Simulation summary

Compound  Symmetry  System  Method  Remark  Result
Cr4TaTi  F-43m, #216  neutral V(Ti), 24-site supercell  optPBE-vdW  -  density of states within about 0.4 eV of the Fermi energy 0.842 states/eV per atom
SrO3  Aea2, #41  -  r2SCAN meta-GGA  -  theoretical density 3.934 g/cm3; average nearest-neighbor distance 1.726 Å; a 5.883 Å; cell length b 6.540 Å; lattice constant c 5.951 Å; average O nearest-neighbor distance 1.462 Å
In3Ni2  P-3m1, #164  -  HSE06 hybrid DFT  -  density of states within about 0.4 eV of the Fermi energy 0.256 states/eV per atom
Ga2PBi  I-42d, #122  (110) facet, t_film = 8.3 Å  SCAN  -  IP 4.77 eV
Mg2SiO4  Fddd, #70  (001) facet, t_film = 13.5 Å  rigid-ion Morse (force field)  -  surface energy 1.40 J m⁻²
Al2AsSb  R-3m  (010) surface, 9.5 Å film  HSE06 hybrid DFT  doubtful  density of states within about 0.2 eV of the Fermi energy 0.277 states/eV per atom
InAg3Ca  I4mm, #107  -  N12  -  density of states within about 0.2 eV of the Fermi energy 0.425 states/eV per atom
Cu2RhMg  P4/mmm, #123  neutral N(i), pure-element reservoirs, 32-atom supercell  DFT-LDA  doubtful: it includes the strain energy of another functional's geometry  ΔEf -0.81 eV
L12 Pt3Ti  -  Pb(Pt), 1 of 24 replaced  HSE06 hybrid DFT  -  energy of substitution 3.81 eV
SrCaAl4Po8  P422  -  PET-MAD-S 1.6 (machine-learned potential)  -  incompressibility 25 GPa
Sc4Sb2AsTe  P2/m, #10  W(Sc) (next to 2 As, 3 Sb and 1 Te), 1 of 16 replaced  DFT-LDA  -  density of states within about 0.4 eV of the Fermi energy 0.394 states/eV per atom
ordered Sr0.75Ca0.25HfO3  Pm, #6  Lu(Hf) (site 2 of 2), 1 of 8 replaced  r2SCANh  -  calculated largest energy gap near the Fermi level 5.297 eV; calculated highest occupied to lowest unoccupied eigenvalue gap 0.000 eV; M_tot per cell 1 Bohr magnetons; maximum local spin moment 0.177 Bohr magnetons